First-principles data

compound; symmetry; case; theory; remark; result
VCrPt2; P4/mmm; -; PET-OMat-S (machine-learned potential); -; volume per atom 13.9 A^3/atom
MgRu2CoC; P4/mmm, #123; -; DFT-PBEsol; -; incompressibility 236 GPa
Mg4Nb2O9; P6_3/m, #176; -; SevenNet-l3i5 (machine-learned potential); -; "Voigt–Reuss–Hill shear modulus 57.90 GPa; VRH Young's modulus 149.4 GPa; elastic constant C11 250.2 GPa; elastic constant C12 114.5 GPa; elastic constant C13 56.93 GPa; elastic constant C33 158.2 GPa"
tin(II) selenide (SnSe); -; atomically thin sheet, +1.5% biaxial strain in its plane; DFT-PBEsol; without LO-TO splitting; highest-frequency Γ mode without LO–TO splitting 203 1/cm
Hf5Zn2Al; I4/mmm, #139; -; DFT (LDA); -; electronic density of states near the Fermi level (within about 0.2 eV) 0.854 states/eV per atom
LaZrN2; R-3m, #166; +2.25% biaxial strain in the (0001) plane; DFT-r2SCAN; -; volume per atom 15.0 A^3/atom
Ba2Au4GaGe3; P-4m2, #115; -; MACE-MPA-0 (machine-learned potential); -; E_f -0.53 eV/atom
CdHgSSe; P3m1; -; DFT-r2SCAN; without LO-TO splitting; highest-frequency Γ mode without LO–TO splitting 246 1/cm
Fe7Pt; Cmmm, #65; -1% biaxial strain in the (010) plane; DFT-PBEsol; doubtful; E(ε) − E(0) 3.218 meV/atom
VW2; P21/m; -; DFT-PBEsol; -; optical constant n at 193 nm 1.126
zirconium ditelluride (ZrTe2); P6_3mc, #186; +1.2% uniaxial strain along [11-20]; r2SCAN+D3(BJ); -; calculated Eg 0.00 eV
Ta2Pt3S6Se4; P3m1; -; r2SCAN+D3(BJ); -; volume per atom 20.3 A^3/atom
Ba3Fe2GeO9; P-3m1, #164; -; BLYP; -; calculated Eg 0.00 eV
Mg2SnCdSe4; C2/m, #12; +1.5% biaxial strain in the (010) plane, other dimensions held; DFT-HSE06; -; "mean distance to the closest neighbouring atom 2.807 Å; min. Se–1NN distance 2.758 Å; longest Se–neighbour distance in the first coordination sphere 2.989 Å"
V2MoS6; P-1; -; rVV10; -; "electronic density of states near the Fermi level (within about 0.4 eV) 0.539 states/eV per atom; spin polarisation near the Fermi level 1.38 %; largest atomic spin magnetic moment 0.122 Bohr magnetons"
Ti4Mn3Rh; P4/mmm, #123; -4.5% uniaxial strain along [110]; DFT-r2SCAN; -; volume per atom 13.2 A^3/atom